According to HISS, Ti4Nb4Mo4CoCu3 in P-43m has a density of electronic states g(E) within roughly 0.4 eV on either side of the Fermi level of 0.602 states/eV per atom, a spin polarization around the Fermi energy of 9.98 % and a maximum spin magnetic moment on a single atom of 1.782 μB.

At the HSE06 level, a manganese dopant on a nickel site in Ti4NiC2 in Cmcm (1 out of 6) shows a density of electronic states g(E) within roughly 0.4 eV on either side of the Fermi level of 0.359 states/eV per atom.

At the HSE06 level, Sr6Ga9Al13Zn2 in C2 (middle pair) shows a density of electronic states g(E) within roughly 0.4 eV on either side of the Fermi level of 0.202 states/eV per atom.

According to r²SCAN, a neutral zirconium vacancy in Hf3Zr3CoSb2 in P-62m (supercell size: 27 atoms) has a density of electronic states g(E) within roughly 0.4 eV on either side of the Fermi level of 0.853 states/eV per atom.

At the r²SCAN+rVV10 level, Hf2Zr2Co2In5 in P2/m shows a density of electronic states g(E) within roughly 0.4 eV on either side of the Fermi level of 0.487 states/eV per atom.

At the HSE06 level, Lu8C3N in R-3m shows a density of electronic states g(E) within roughly 0.4 eV on either side of the Fermi level of 0.332 states/eV per atom.

At the HSE06 level, a niobium dopant on a titanium site in TiGa6 in P6_3/mmc (1 out of 6) shows a density of electronic states g(E) within roughly 0.4 eV on either side of the Fermi level of 0.344 states/eV per atom.

According to HSEsol, a neutral titanium vacancy (next to 4 Co, 4 Ru and 6 Ti) in Ti3MoRuCo in P4mm (supercell size: 24 atoms) has a density of electronic states g(E) within roughly 0.4 eV on either side of the Fermi level of 0.662 states/eV per atom, a spin polarization around the Fermi energy of -2.45 %, a total spin moment m_s of the cell of 1.703 μB and a maximum spin magnetic moment on a single atom of 1.550 μB.

At the HSEsol level, CaLa27Zr4 in Pm-3m shows a density of electronic states g(E) within roughly 0.4 eV on either side of the Fermi level of 1.227 states/eV per atom.

At the HSE06 level, Zr5Pb3O in P6_3/mcm shows a density of electronic states g(E) within roughly 0.4 eV on either side of the Fermi level of 0.443 states/eV per atom.

According to GGA-PBEsol, neutral carbon on the aluminum site in Zr3W3Al2C4 in P-3m1 (supercell size: 48 atoms) has a density of electronic states g(E) within roughly 0.4 eV on either side of the Fermi level of 0.401 states/eV per atom.

At the TM level, HfZr2Co3 in P-3m1 shows a density of electronic states g(E) within roughly 0.4 eV on either side of the Fermi level of 0.661 states/eV per atom, a spin polarization around the Fermi energy of 54.80 % and a maximum spin magnetic moment on a single atom of 1.233 μB.

At the SOGGA level, a neutral native oxygen interstitial in RbCoO6I in P312 (supercell size: 27 atoms) shows a density of electronic states g(E) within roughly 0.4 eV on either side of the Fermi level of 0.357 states/eV per atom, a spin polarization around the Fermi energy of -56.77 %, a total spin moment m_s of the cell of 2.999 μB and a maximum spin magnetic moment on a single atom of 0.672 μB.

According to MVS, a phosphorus dopant on a tellurium site (site 2 of 5) in TiPt4Se5Te5 in P3m1 (x_P = 20%) has a density of electronic states g(E) within roughly 0.4 eV on either side of the Fermi level of 0.302 states/eV per atom, a total spin moment m_s of the cell of 0.085 μB and a maximum spin magnetic moment on a single atom of 0.124 μB.

According to HSEsol, a zirconium dopant on a hafnium site in Hf4AlP in I422 (1 out of 16) has a density of electronic states g(E) within roughly 0.4 eV on either side of the Fermi level of 0.319 states/eV per atom.

According to HLE17, K2Sc2Bi2Se in I4/mmm has a density of electronic states g(E) within roughly 0.4 eV on either side of the Fermi level of 0.303 states/eV per atom.

According to v2-sregTM, a rhodium dopant on a niobium site in cubic Laves phase NbCo2 (1 out of 8) (remark: doubtful: the cells may be in different spin or electronic states, so their differences needn't come from the stated change) has a density of electronic states g(E) within roughly 0.4 eV on either side of the Fermi level of 1.361 states/eV per atom and a total spin moment m_s of the cell of 20.25 μB.

According to LDA, a gold dopant on a rhodium site in TiTaNbRh in P4mm (x_Au = 25%) has a density of electronic states g(E) within roughly 0.4 eV on either side of the Fermi level of 0.867 states/eV per atom.

According to GGA-PBEsol, a strontium dopant on a niobium site in cubic Laves phase NbCr2 (1 out of 8) has a density of electronic states g(E) within roughly 0.4 eV on either side of the Fermi level of 1.047 states/eV per atom.

According to SG4, a molybdenum dopant on a niobium site in NbAu2 in P6/mmm (1 out of 9) has a density of electronic states g(E) within roughly 0.4 eV on either side of the Fermi level of 0.435 states/eV per atom.

According to r²SCAN, an indium dopant on a tin site (site 1 of 4) in Sn2Si3 in Cm (1 out of 12) has a density of electronic states g(E) within roughly 0.4 eV on either side of the Fermi level of 0.086 states/eV per atom.

At the GGA-PBEsol level, TiRu2NiAl2 in P4mm shows a density of electronic states g(E) within roughly 0.4 eV on either side of the Fermi level of 0.411 states/eV per atom.

According to r²SCAN-L, PdAu6Sn in P-6m2 has a density of electronic states g(E) within roughly 0.4 eV on either side of the Fermi level of 0.324 states/eV per atom.

According to r²SCAN, a palladium dopant on a gold site in NaAuGe in Imm2 (1 out of 8) has a density of electronic states g(E) within roughly 0.4 eV on either side of the Fermi level of 0.305 states/eV per atom.